Calculated properties

Formula & Space group & Method & Result \\
\hline
orthorhombic CsCuHfSe$_{3}$ & Cmcm & an independent-particle absorption spectrum (r2SCAN+rVV10, shifted to HSE06's gap) & birefringence at 589 nm 0.848; RI at 589 nm 3.11; theoretical optical absorption edge minus bandgap 0.04 eV \\
orthorhombic FeAs$_{2}$P$_{2}$ & C222$_{1}$ & r²SCAN & high-frequency dielectric constant ε$_{∞}$ 22.35; lowest optical phonon frequency 112 cm-1; top of the phonon spectrum at Γ with the LO–TO correction applied 445 cm-1; mean Born effective charge Z* of iron -6.27 e; refractive index for light polarised along the slowest principal axis 4.91 \\